Computed values

Compound & System & Functional & Remark & E$_{form}$,min + E$_{mig}$ (long-range), charge +2 [eV] \\
\hline
V_O in a-InGaZnO$_{4}$ (cooling rate 270 K/ps) & E$_{F}$ at CBM, ½O$_{2}$ as reference state, 168-atom structure no. 2 & HISS & a learned potential made the glass; not checked against measurements; corrected for the glass's own relaxation & 4.80 \\